## polar orthorhombic HfO$_2$ [No. 29], (Va$_{O}$–Al$_{Hf}$) defect complex, charge 0, spin 1/2, on the O site with 4 Hf at a mean 2.18 Å, about C1 symmetry, nucleus: O with 4 Hf at 2.12 to 2.32 Å, 4.12 Å from the atom with the most spin
PBEsol on HSE06 geometries results
remark: the electron may be partly the host's own; the sign means little, as η is near 1
¹⁷O quadrupole coupling constant: -1.09 MHz

## α-quartz SiO2(10-10) with 7.6 vicinal silanols per nm², after adsorbing 4.6 HCl per nm², simulation cell with a 1.31 nm² cross-section parallel to the surface
rev-vdW-DF2//r²SCAN+rVV10 results
vacuum level shift relative to the unmodified surface, referenced to the electrostatic potential deep in the slab: 0.29 eV